According to r2SCANh+SOC, MgHgZn₂SeS₃ (Cm, no. 8) has a ΔE_mix vs. Cm MgHgZn₂Se₄ and Cm MgHgZn₂S₄ of -7.168 meV per atom.